Simulation summary

| Formula | System | Functional | Remark | Switching barrier [meV per 8-atom cell] |
|---|---|---|---|---|
| monolayer of NbOBr2 isostructural with NbOI2 | biaxially strained by +2%, homogeneous polarization reversal with the lattice clamped | PBEsol in Quantum ESPRESSO on VASP's geometries | not checked against measurements | 64.16 |